Simulation summary

Ta-W-Fe compound TaWFe4 (space group #216) by r2SCAN => sizes of spin moments (with spin-orbit coupling, W) 0.24 μB, sizes of spin moments (with spin-orbit coupling, Fe) 2.48 μB, net spin moment (with spin-orbit coupling) 9.56 μB per formula unit
silver lead iridium chloride (Ag2PbIrCl8) (space group #10) by r²SCAN+rVV10 => sizes of spin moments (with spin-orbit coupling, Ir) 0.08 μB, net spin moment (with spin-orbit coupling) 0.33 μB per formula unit
Cs4CmO4 (space group C2/m) by r²SCAN+rVV10 => sizes of spin moments (with spin-orbit coupling, Cm) 5.34 μB
lithium lanthanum uranium sulfide (LiLa2US6) (space group #14) by r2SCAN => sizes of spin moments (with spin-orbit coupling, U) 1.06 μB
Eu-Au compound EuAu2 (space group #74) by r2SCAN => sizes of spin moments (with spin-orbit coupling, Eu) 6.78 μB, net spin moment (with spin-orbit coupling) 6.99 μB per formula unit
cesium scandium plutonium telluride (Cs3Sc2PuTe6) (space group #12) by r²SCAN+rVV10 => sizes of spin moments (with spin-orbit coupling, Pu) 4.77 μB
potassium plutonium tantalum oxide (K2PuTa2O7) (space group #139) by r²SCAN+U => sizes of spin moments (with spin-orbit coupling, Pu) 4.82 μB
potassium lead plutonium bromide (KPb2PuBr8) (space group #10) by r²SCAN+rVV10 => sizes of spin moments (with spin-orbit coupling, Pu) 4.63 μB, net spin moment (with spin-orbit coupling) 4.85 μB per formula unit